compound  symmetry  functional  remark  result
ZrAg2Te3  C2/m  r²SCAN+SOC  The undoped crystal's own electrons and holes change the coefficient by 10 μV/K or more up to 10¹⁹ per cm³ at 600 K and up to 10²⁰ at 900 K, and the second set's often at heavier doping and lower temperature too. Those values hang on the gap, and on giving electrons and holes the same relaxation time. r2SCAN usually makes a gap too narrow. HSE06 gives these bands a gap of 0.77 eV  undoped electrical conductivity over relaxation time at room temperature 0.00029 ×10¹⁸ per Ω m s; undoped electrical conductivity over relaxation time at 600 K 0.079 ×10¹⁸ per Ω m s; undoped electrical conductivity over relaxation time at 900 K 0.61 ×10¹⁸ per Ω m s
AgErGe  P-62m  HSE  -  σaa/τ at zero doping and T = 300 K 16 ×10¹⁸ per Ω m s; σaa/τ at zero doping and T = 600 K 18 ×10¹⁸ per Ω m s; σaa/τ at zero doping and T = 900 K 22 ×10¹⁸ per Ω m s; c-axis electrical conductivity per relaxation time σ/τ of the undoped material at room temperature 78 ×10¹⁸ per Ω m s; c-axis electrical conductivity per relaxation time σ/τ of the undoped material at 600 K 82 ×10¹⁸ per Ω m s; c-axis electrical conductivity per relaxation time σ/τ of the undoped material at 900 K 89 ×10¹⁸ per Ω m s
SiS  Cmc21  r²SCAN+SOC  The undoped crystal's own electrons and holes change the coefficient by 10 μV/K or more up to 10¹⁹ per cm³ at 600 K and up to 10¹⁹ at 900 K, and the second set's often at heavier doping and lower temperature too. Those values, of which some even have their sign reversed, hang on the gap, and on giving electrons and holes the same relaxation time. r2SCAN usually makes a gap too narrow. HSE06 gives these bands a gap of 0.83 eV  undoped electrical conductivity over relaxation time at room temperature 0.0025 ×10¹⁸ per Ω m s; undoped electrical conductivity over relaxation time at 600 K 0.21 ×10¹⁸ per Ω m s; undoped electrical conductivity over relaxation time at 900 K 1.1 ×10¹⁸ per Ω m s
ilmenite-type VCuO3  R-3  r²SCAN+SOC  The undoped crystal's own electrons and holes change the coefficient by 10 μV/K or more up to 10¹⁹ per cm³ at 600 K and up to 10²⁰ at 900 K, and the second set's often at heavier doping and lower temperature too. Those values, of which some even have their sign reversed, hang on the gap, and on giving electrons and holes the same relaxation time. r2SCAN usually makes a gap too narrow. HSE06 gives these bands a gap of 1.43 eV  σaa/τ at zero doping and T = 600 K 0.043 ×10¹⁸ per Ω m s; σaa/τ at zero doping and T = 900 K 0.57 ×10¹⁸ per Ω m s; c-axis electrical conductivity per relaxation time σ/τ of the undoped material at 600 K 0.023 ×10¹⁸ per Ω m s; c-axis electrical conductivity per relaxation time σ/τ of the undoped material at 900 K 0.31 ×10¹⁸ per Ω m s
AlZn2CuTe4  I-42m  r²SCAN+SOC  -  σaa/τ at zero doping and T = 900 K 0.00038 ×10¹⁸ per Ω m s; c-axis electrical conductivity per relaxation time σ/τ of the undoped material at 900 K 0.00034 ×10¹⁸ per Ω m s
ZrPtGe  Pnma  r²SCAN+SOC  The undoped crystal's own electrons and holes change the coefficient by 10 μV/K or more up to 10²⁰ per cm³ at 300 K, up to 10²¹ at 600 K and up to 10²¹ at 900 K, and the second set's often at heavier doping and lower temperature too. Those values, of which some even have their sign reversed, hang on the overlap, and on giving electrons and holes the same relaxation time. HSE06 gives these bands no gap  c-axis electrical conductivity per relaxation time σ/τ of the undoped material at room temperature 11 ×10¹⁸ per Ω m s; c-axis electrical conductivity per relaxation time σ/τ of the undoped material at 600 K 18 ×10¹⁸ per Ω m s; c-axis electrical conductivity per relaxation time σ/τ of the undoped material at 900 K 25 ×10¹⁸ per Ω m s
Ag2PdP2O7  C2/c  r²SCAN+SOC  The undoped crystal's own electrons and holes change the coefficient by 10 μV/K or more up to 10¹⁸ per cm³ at 900 K, and the second set's often at heavier doping and lower temperature too. Those values hang on the gap, and on giving electrons and holes the same relaxation time. r2SCAN usually makes a gap too narrow. HSE06 gives these bands a gap of 3.13 eV  undoped electrical conductivity over relaxation time at 900 K 0.00063 ×10¹⁸ per Ω m s
SrLaTa2O3N3  P1  r²SCAN+SOC  -  undoped electrical conductivity over relaxation time at 900 K 0.0025 ×10¹⁸ per Ω m s
LiSrAs  Pnma  HSE06+SOC  -  undoped electrical conductivity over relaxation time at 900 K 0.00019 ×10¹⁸ per Ω m s
Ge2S3  Pnma  r²SCAN+SOC  The undoped crystal's own electrons and holes change the coefficient by 10 μV/K or more up to 10¹⁹ per cm³ at 600 K and up to 10¹⁹ at 900 K, and the second set's often at heavier doping and lower temperature too. Those values, of which some even have their sign reversed, hang on the gap, and on giving electrons and holes the same relaxation time. r2SCAN usually makes a gap too narrow. HSE06 gives these bands a gap of 0.99 eV  undoped electrical conductivity over relaxation time at room temperature 0.00011 ×10¹⁸ per Ω m s; undoped electrical conductivity over relaxation time at 600 K 0.058 ×10¹⁸ per Ω m s; undoped electrical conductivity over relaxation time at 900 K 0.57 ×10¹⁸ per Ω m s
Ti3O3N2  Cmcm  r²SCAN+SOC  -  σaa/τ at zero doping and T = 900 K 0.00010 ×10¹⁸ per Ω m s; ratio of b-axis electrical conductivity to relaxation time at 900 K without doping 2.9e-05 ×10¹⁸ per Ω m s; c-axis electrical conductivity per relaxation time σ/τ of the undoped material at 900 K 5e-05 ×10¹⁸ per Ω m s
CuAg2SbSe4  I-42m  r²SCAN+SOC  The undoped crystal's own electrons and holes change the coefficient by 10 μV/K or more up to 10²⁰ per cm³ at 300 K, up to 10²¹ at 600 K and up to 10²¹ at 900 K, and the second set's often at heavier doping and lower temperature too. Those values hang on the overlap, and on giving electrons and holes the same relaxation time. r2SCAN can close a real gap  σaa/τ at zero doping and T = 300 K 21 ×10¹⁸ per Ω m s; σaa/τ at zero doping and T = 600 K 25 ×10¹⁸ per Ω m s; σaa/τ at zero doping and T = 900 K 31 ×10¹⁸ per Ω m s; c-axis electrical conductivity per relaxation time σ/τ of the undoped material at room temperature 14 ×10¹⁸ per Ω m s; c-axis electrical conductivity per relaxation time σ/τ of the undoped material at 600 K 15 ×10¹⁸ per Ω m s; c-axis electrical conductivity per relaxation time σ/τ of the undoped material at 900 K 18 ×10¹⁸ per Ω m s
Ag2SrSiSe2S2  C2  r²SCAN+SOC  The undoped crystal's own electrons and holes change the coefficient by 10 μV/K or more up to 10¹⁸ per cm³ at 900 K, and the second set's often at heavier doping and lower temperature too. Those values hang on the gap, and on giving electrons and holes the same relaxation time. r2SCAN usually makes a gap too narrow. HSE06 gives these bands a gap of 1.35 eV  relaxation-time-normalized electrical conductivity of the undoped crystal along its most conductive axis at 600 K 0.00083 ×10¹⁸ per Ω m s; relaxation-time-normalized electrical conductivity of the undoped crystal along its most conductive axis at 900 K 0.024 ×10¹⁸ per Ω m s; σ2/τ (undoped, 600 K) 0.00062 ×10¹⁸ per Ω m s; σ2/τ (undoped, 900 K) 0.018 ×10¹⁸ per Ω m s; undoped σ/τ along the least conducting axis at 600 K 0.00034 ×10¹⁸ per Ω m s; undoped σ/τ along the least conducting axis at 900 K 0.0099 ×10¹⁸ per Ω m s
GaCdSbSe  R3m  r²SCAN+SOC  The undoped crystal's own electrons and holes change the coefficient by 10 μV/K or more up to 10¹⁸ per cm³ at 600 K and up to 10¹⁸ at 900 K, and the second set's often at heavier doping and lower temperature too. Those values hang on the gap, and on giving electrons and holes the same relaxation time. r2SCAN usually makes a gap too narrow. HSE06 gives these bands a gap of 0.74 eV  σaa/τ at zero doping and T = 300 K 0.00015 ×10¹⁸ per Ω m s; σaa/τ at zero doping and T = 600 K 0.028 ×10¹⁸ per Ω m s; σaa/τ at zero doping and T = 900 K 0.20 ×10¹⁸ per Ω m s; c-axis electrical conductivity per relaxation time σ/τ of the undoped material at room temperature 8.8e-05 ×10¹⁸ per Ω m s; c-axis electrical conductivity per relaxation time σ/τ of the undoped material at 600 K 0.020 ×10¹⁸ per Ω m s; c-axis electrical conductivity per relaxation time σ/τ of the undoped material at 900 K 0.17 ×10¹⁸ per Ω m s
Rh3YSi2  Imma  r²SCAN+SOC  The undoped crystal's own electrons and holes change the coefficient by 10 μV/K or more up to 10²¹ per cm³ at 300 K, up to 10²¹ at 600 K and up to 10²¹ at 900 K, and the second set's often at heavier doping and lower temperature too. Those values hang on the overlap, and on giving electrons and holes the same relaxation time  σaa/τ at zero doping and T = 300 K 300 ×10¹⁸ per Ω m s; σaa/τ at zero doping and T = 600 K 300 ×10¹⁸ per Ω m s; σaa/τ at zero doping and T = 900 K 310 ×10¹⁸ per Ω m s; ratio of b-axis electrical conductivity to relaxation time at room temperature without doping 74 ×10¹⁸ per Ω m s; ratio of b-axis electrical conductivity to relaxation time at 600 K without doping 73 ×10¹⁸ per Ω m s; ratio of b-axis electrical conductivity to relaxation time at 900 K without doping 74 ×10¹⁸ per Ω m s
NdLiGe  P-62m  HSE  -  undoped electrical conductivity over relaxation time at room temperature 4.8 ×10¹⁸ per Ω m s; undoped electrical conductivity over relaxation time at 600 K 10 ×10¹⁸ per Ω m s; undoped electrical conductivity over relaxation time at 900 K 15 ×10¹⁸ per Ω m s